Simulation summary

Compound, System, Functional, Remark, "Core-level C 1s binding energy (from the Fermi level, calibrated to one measured line) [eV]"
0.25 ML O(hcp)/Ru(0001)-(2×2), "C atom (in a molecule with no bond to the surface; bonded to 2 H, O and C) of intact adsorbed SiMe3(OEt), surface coverage 0.99 nm⁻²", RPBE ΔSCF on r²SCAN+rVV10 geometries, "its lab check passed, but had no case like this", 286.29